First-principles data

3C-silicon carbide (space group F-43m), Sn_{Si} defect, neutral, 1e20 defects/cm³ by PBEsol (partly with r2SCAN force constants) + T-matrix and Boltzmann transport (remark: the same calculation in r2SCAN missed its lab check; from a small supercell, whose images affect the defect strongly) => mean phonon-defect scattering rate (2 THz) 1.3 ns⁻¹, mean phonon-defect scattering rate (3 THz) 14 ns⁻¹, mean phonon-defect scattering rate (4 THz) 240 ns⁻¹, mean phonon-defect scattering rate (6 THz) 120 ns⁻¹, mean phonon-defect scattering rate (8 THz) 72 ns⁻¹, mean phonon-defect scattering rate (12 THz) 63 ns⁻¹